Computed values

Crystal  System  Theory  Remark  Result
Co(0001) (clean surface)  reaction Co(CO)3(NO) → Co(CO)3* + NO*, 0.84 nm² of surface per supercell  rev-vdW-DF2//r2SCAN+rVV10  not checked against measurements  reaction energy from the separated reactants to the adsorbed products, with the surface annealed -2.47 eV
Mo(110) (clean surface)  reaction 2 SiC4H11O3* → Si2C4H13O6* + C4H9* at a full inhibitor layer of butyltrihydroxysilane (bound by Si(nBu)(OH)3 → SiC4H11O3* + ½ H2; 5.2 per nm²), 1.54 nm² of surface per supercell  optB88-vdW//r2SCAN+rVV10  r2SCAN+rVV10 missed its lab check on layers' densities and losses; the products may lie far above their lowest places  ΔE_rxn to the adsorbed products 2.13 eV
bare Ta(110)  reaction SiMe3(NMe2) → C5H14NSi* + H* (by C-H scission; SiMe3(NMe2) = (dimethylamino)trimethylsilane), 1.23 nm² cell  r2SCAN+rVV10  not checked against measurements  reaction energy from the separated reactants to the adsorbed products, with the surface annealed -2.93 eV
a-MoO₃ surface (4.1 OH nm⁻²) representing the native oxide of molybdenum  reaction C2H3O2* + H2O → AcOH + OH* at a full inhibitor layer of acetic acid (bound by AcOH + OH* → C2H3O2* + H2O; 4.1 per nm²), 1.46 nm² of surface per supercell  HSE06-D3(BJ)//r2SCAN+rVV10  r2SCAN+rVV10 missed its lab check on layers' densities and losses; one patch of a glass that a learned potential made  ΔE_rxn (separated reactants → separated products) -0.36 eV
bare W(110)  reaction Mo(cht)(CO)3 → Mo(cht)(CO)2* + CO* (Mo(cht)(CO)3 = tricarbonyl(cycloheptatriene)molybdenum) at a full inhibitor layer of butanal (bound by butanal → C4H7O* + ½ H2; 4.0 per nm²), 1.48 nm² cell  r2SCAN+rVV10  not checked against measurements; the inhibitors move aside, over an unknown barrier  reaction energy from the separated reactants to the adsorbed products -0.29 eV
a-Al₂O₃ (7.2 OH nm⁻²) bearing Ru(chd)(CO)₂* from Ru(chd)(CO)₃ → Ru(chd)(CO)₂* + CO  reaction Ru(chd)(CO)2* + H2 → Ru(chd)(CO)2(H2) (which leaves the surface), 1.11 nm² of surface per supercell  r2SCAN+rVV10  not checked against measurements; one patch of a glass that a learned potential made; the slab has a lower form  reaction energy from the separated reactants to the adsorbed products 0.07 eV; ΔE_rxn (separated reactants → separated products) 0.87 eV; ΔE_des (gaseous product) 0.80 eV
model Ru native oxide: disordered RuO₂ overlayer on Ru(0001), 3.8 OH per nm²  reaction HfCl4 → HfCl3* + Cl* at a full inhibitor layer of pyridine (bound by pyridine → pyridine*; 1.9 per nm²), 1.57 nm² of surface per supercell  r2SCAN+rVV10  not checked against measurements; one patch of a glass that a learned potential made; the reference layer relaxed to a lower form  reaction energy from the separated reactants to the adsorbed products -3.13 eV
Rh(111) (clean surface)  reaction C4H9S* → C4H8 + SH* at a full inhibitor layer of butanethiol (bound by BuSH → C4H9S* + ½ H2; 7.0 per nm²), 0.99 nm² of surface per supercell  RPBE//r2SCAN+rVV10  r2SCAN+rVV10 missed its lab check on layers' densities and losses; its electronic state is in doubt; r2SCAN+rVV10's magnetism here may be an artefact  ΔE_rxn to the adsorbed products -0.35 eV; ΔE_rxn to the separated products -1.00 eV; ΔE_des (gaseous product) -0.65 eV
methylated amorphous SiO2 (a model of SiOCH), with 2.8 Si-CH3 and 1.4 OH per nm²  reaction O-H* + NiCp2 → O-Ni(C5H5)* + CpH (NiCp2 = bis(cyclopentadienyl)nickel), 1.45 nm² cell  optB88-vdW//r2SCAN+rVV10  not checked against measurements; its electronic state is in doubt; one patch of a glass that a learned potential made; the slab may have a lower form  reaction energy from the separated reactants to the adsorbed products -0.50 eV; ΔE_des (gaseous product) 0.71 eV
bare Ge(100), with buckled dimers (p(2×2))  reaction Ge2H6 → GeH3* + GeH3*, 1.28 nm² cell  HSE06-D3(BJ)//r2SCAN+rVV10  not checked against measurements  reaction energy from the separated reactants to the adsorbed products -2.16 eV
bare amorphous HfO2  reaction MoF6 → MoF5* + F*, 1.19 nm² cell  HSE06-D3(BJ)//r2SCAN+rVV10  not checked against measurements; one patch of a glass that a learned potential made  reaction energy from the separated reactants to the adsorbed products, with the surface annealed -3.59 eV
amorphous Si3N4 with 4.3 NH2 and 4.3 NH per nm², carrying the product of N-H* + Ru(cymene)(chd) → N-Ru(cymene)(chd·H)*  reaction Ru(cymene)(chd·H)* + H2 → RuH(cymene)(chd·H)* + H* (with that H on an atom that held the fragment), 1.16 nm² of surface per supercell  ωB97M-V//r2SCAN+rVV10  not checked against measurements; its edge-sharing tetrahedra may be unusually reactive; one patch of a glass that a learned potential made; the reference surface relaxed to a lower form; the slab has a lower form; the surface rearranged as it relaxed  reaction energy from the separated reactants to the adsorbed products -0.08 eV
native cobalt oxide, modelled as wurtzite CoO(0001) with 5.7 bridging OH/nm²  reaction O-H* + HfCp2Me2 → O-Hf(C5H5)2Me* + CH4 (HfCp2Me2 = bis(cyclopentadienyl)dimethylhafnium), 1.40 nm² of surface per supercell  HSE06-D3(BJ)//r2SCAN+rVV10  not checked against measurements  reaction energy from the separated reactants to the adsorbed products -2.02 eV; ΔE_rxn (separated reactants → separated products) -1.62 eV; annealed-surface reaction energy, separated reactants to separated products -2.41 eV; ΔE_des (gaseous product) 0.39 eV
bare Ru(0001)  reaction Ru(tmm)(CO)3 → Ru(tmm)(CO)2* + CO* (Ru(tmm)(CO)3 = tricarbonyl(trimethylenemethane)ruthenium) at a full inhibitor layer of 1-octanethiol (bound by OctSH → C8H17S* + ½ H2; 5.7 per nm²), 1.57 nm² cell  optB88-vdW//r2SCAN+rVV10  not checked against measurements; the inhibitors move aside, over an unknown barrier  reaction energy from the separated reactants to the adsorbed products 2.21 eV
(0001) facet of hexagonal La₂O₃ bearing 10.0 hydroxyl (OH) groups per square nanometer  reaction [C4H9S]* + MoO2Cl2 → Cl* + [C4H9S]MoO2Cl at a full inhibitor layer of butanethiol (bound by BuSH + OH* → C4H9S* + H2O; 5.8 per nm²), 1.20 nm² of surface per supercell  HSE06-D3(BJ)//r2SCAN+rVV10  not checked against measurements; in the adsorbed product the ligand only bridges to the surface; other bonds change too; the slab has a lower form; the surface has many forms, and lower ones may exist  reaction energy from the separated reactants to the adsorbed products 0.35 eV
bare TiN(100) slab  reaction MoO2Cl2 → MoO2Cl* + Cl* at a full inhibitor layer of methanethiol (bound by MeSH → CH3S* + ½ H2; 6.2 per nm²), 1.78 nm² of surface per supercell  optB88-vdW//r2SCAN+rVV10  not checked against measurements; a product has no bond to the surface, and might desorb; other bonds change too  reaction energy from the separated reactants to the adsorbed products -0.85 eV